Formula & Space group & Case & measured & Method & Remark & Surface energy [J/m2] \\
\hline
orthorhombic NiFe$_{3}$B$_{2}$(110) & Fmm2 & 5.4 Å thick film & - & DFT (PBEsol) & - & 2.93 \\
tetragonal In$_{2}$Zn(101) & I4/mcm & 6.6 Å thick film & - & PET-OMat-S (machine-learned potential) & - & 0.42 \\
trigonal Ge$_{2}$SiC(11$\bar{2}$0) & P3m1 & 5.2 Å thick film & - & r2SCAN meta-GGA & doubtful: it includes the strain energy of another functional's geometry & 0.72 \\
argutite (germanium(IV) oxide) & - & (101) face, 4.8 Å thick film & - & DFT (PBE) & doubtful: it includes the strain energy of another functional's geometry & 0.97 \\
orthorhombic ordered Si$_{0.5}$Ge$_{0.5}$O$_{2}$(010) & Cmmm & 9.3 Å thick film & - & rigid-ion Morse (force field) & - & 1.95 \\
γ-TaNO(001) & - & 12.8 Å thick film & - & rev-vdW-DF2 & doubtful: it includes the strain energy of another functional's geometry & 1.41 \\
Ta3WMo2 & Amm2 & (010) surface, 9.6 Å film & - & r2SCAN meta-GGA & - & 3.53 \\
monoclinic ZrGeSi(001) & C2/c & 4.5 Å thick film & - & DFT (PBE) & doubtful: it includes the strain energy of another functional's geometry & 1.43 \\
cubic Mg (elemental magnesium) & Fm$\bar{3}$m & (311) face, 9.5 Å thick film & Mg (P63/mmc): mean surface energy = 0.79 J/m² & PET-MAD-S 1.6 (machine-learned potential) & - & 0.82 \\
rhombohedral ordered LiTa$_{0.5}$Nb$_{0.5}$O$_{3}$(11$\bar{2}$0) & R$\bar{3}$ & 10.4 Å thick film & - & DFT (PBE) & - & 0.83 \\
Ru2CoCu & Pmmm & (110) surface, 4.2 Å film & - & DFT (PBEsol) & doubtful & 2.16 \\
SrTe2 & Pa-3 & (001) surface, 11.9 Å film & - & DFT (PBE) & - & 0.23 \\
monoclinic Al$_{2}$GaSb$_{3}$(010) & Cm & 6.5 Å thick film & - & DFT (PBEsol) & - & 0.62 \\
hexagonal TiSiC$_{2}$(11$\bar{2}$0) & P6$_{3}$mc & 6.4 Å thick film & - & RPBE & doubtful: it includes the strain energy of another functional's geometry & 1.73 \\
trigonal GaInNAs(11$\bar{2}$0) & P3m1 & 7.2 Å thick film & - & RPBE & doubtful: it includes the strain energy of another functional's geometry & -0.32 \\
orthorhombic Ta$_{2}$O$_{5}$ (ditantalum pentoxide) & Pmmn & (010) face, 6.5 Å thick film & - & DFT (PBEsol) & - & 0.77 \\